Computed values

According to rev-vdW-DF2, Ag in place of one Al atom 2.4 Å below the Al(111) surface has a vertical offset of Ag above the highest atoms of the clean substrate of -2.32 Å, a displacement Δr of Ag from its nominal lattice site of 0.07 Å, a distance between Ag and the closest Al atom of 2.85 Å, a QTAIM charge of Ag of -1.03 e and a max. host atom displacement of 0.11 Å.
According to RPBE ΔSCF on r2SCAN+rVV10 geometries, a surface Mo atom (bonded to 10 Mo, and to Cl of the adsorbate; level with the adsorbate-free surface's top heavy atom; one of 7 alike) beside the adsorbed product of the step TiCl3* → TiCl2* + Cl* (earlier: TiCl4 dissociates at its bond to Cl) on clean (110) surface of molybdenum (surface concentration Γ = 0.89 nm⁻²) (remark: its lab check passed, but had no case like this; the product may have lower forms) has a Mo 3d5/2 binding energy (referenced to the Fermi level, calibrated to one measured line) of 227.70 eV and a Mo 3d5/2 binding energy shift relative to the substrate peak of -0.20 eV.
At the DFT-r2SCAN level, an O atom (bonded to 2 In and 2 Zn; 3.81 Å from the defect) at an O vacancy (charge +2; the missing O was bonded to 2 In and 2 Zn; nearest metals Zn at 1.8 Å, Zn at 2.4 Å, In at 2.6 Å, Zn at 2.6 Å and In at 2.7 Å) in amorphous In-Zn-O with In:Zn = 1:3 (remark: not checked against measurements; a learned potential made the glass; without the cell's charged background, about 0.2 eV higher per unit of positive charge; with the core hole its sign may differ) shows an initial-state O 1s core-level shift (CLS) from the mean O binding energy in the defect-free film of -0.09 eV and an O 1s BE shift (initial state only, same atom, defective minus pristine) of 0.00 eV.
At the RPBE on r2SCAN geometries level, 1/2[11-1](112) slip in CuBe (Pm-3m) (remark: not checked against measurements) shows an unstable stacking-fault energy, relaxed only along the normal of 733 mJ/m² and a generalized stacking fault energy (GSFE) at the end of the slip path, relaxed only normal to the fault plane of 347 mJ/m².
According to r2SCAN+rVV10, the etch step (*Si)Si(OH)3 + H2O(g) + H2O(g) → *SiH + H2O(g) + Si(OH)4(g) (H2O breaking the last Si-Si back bond, with a second H2O as the proton's relay; once the site has reacted with 2 H2O) on (100) surface of Si0.5Ge0.5 in the 2×1 reconstruction with one H at each end of every dimer (initial-state bond distances at the Si site: 1.63, 1.64 and 1.65 Å to O, 2.36 Å to another Si, with the 2.36 Å bond breaking, surface cell of 1.22 nm²) (remark: this method missed its lab check on barriers; one random arrangement of the alloy) has an activation barrier relative to the adsorbed reactants of 1.02 eV and an E(TS) − E(separated reactants) of -0.02 eV.
At the r2SCAN+rVV10 level, the reaction Si-C + H2 → Si-H + H-C of one molecule with one Si-C bond in amorphous SiBCN with 8% H (modelled as Si28B24N54C8H10) (at one 1.9 Å bond picked as typical, with the attacked Si bonded to 2 N and 2 C, and the leaving C to 2 B and 2 Si at angles of 95°, 115° and 130° to the bond, with the molecule beside it, before it reacts) (remark: the glass is a bond-switching model) shows a distance between the attacked Si and the leaving C of 1.93 Å, a distance between the attacked Si and the attacking H of the molecule of 1.92 Å, a H–H separation between the attacking and transferring atoms of the molecule of 0.74 Å and a distance between the leaving C and the transferred H of 2.04 Å.
At the r2SCAN+rVV10 level, the etch reaction InF3(s) + 2 Hacac(g) → InF(acac)2(g) + 2 HF(g) of InF3 in its bulk form (R-3c) shows an energy of the overall reaction per atom removed of 2.32 eV.
At the r2SCAN-D4//ωB97X-D3(BJ) level, the electron-attachment-induced cleavage of vapor-phase TiClI into neutral TiCl and the atomic iodine anion (remark: not checked against measurements) shows a thermochemical onset at 0 K of 0.56 eV.
According to PBE0-D3(BJ) on r2SCAN+rVV10 geometries, the reaction Al-N + HBr → Al-Br + H-N of one molecule with one Al-N bond in amorphous AlN (at one 1.86 Å bond picked for a low transition state, with the attacked Al bonded to 4 N, and the leaving N to 4 Al at angles of 86°, 107° and 162° to the bond) (remark: a learned potential made the glass; the molecule falls apart with no barrier; the attacked bond doesn't fully break) has a theoretical cell bandgap at the Γ point after the reaction of 4.28 eV.
At the DFT-r2SCAN level, an O atom (bonded to 2 In and 1 Ga at 1.85 to 2.23 Å) in amorphous In-Ga-O with In:Ga = 1:1 (no defects, quench #3) (remark: such values missed their lab check; a learned potential made the glass) shows a C_Q(¹⁷O) of -4.38 MHz and an electric-field-gradient (EFG) asymmetry η of 0.78.
At the optB88-vdW//rev-vdW-DF2 level, the (103) face of titanium trialuminide (Al3Ti) (I4/mmm) (outer planes as cut: Al/Al/Al/Ti at depths of 0.0/0.6/1.1/1.7 Å, axes: 3.8 × 3.8 × 8.6 Å) (remark: not checked against measurements) shows an electron work function of 4.04 eV.
According to DFT-r2SCAN, a Ga atom (bonded to 4 O; 3.66 Å from the defect) (the higher in coupling of 2 such) at an O vacancy holding one H (charge +1; as H on metal; the missing O was bonded to 3 Ga and 1 Zn; nearest metals Ga at 2.1 Å, Zn at 2.2 Å, Ga at 2.4 Å, Ga at 2.5 Å and Ga at 3.1 Å) in amorphous InGaZnO4 of low density (5.53 g/cm³) (remark: such values missed their lab check; a learned potential made the glass; the structure isn't a minimum in HSE06) has a nuclear quadrupole coupling constant C_Q of ⁷¹Ga of -16.8 MHz and an electric-field-gradient (EFG) asymmetry η of 0.65.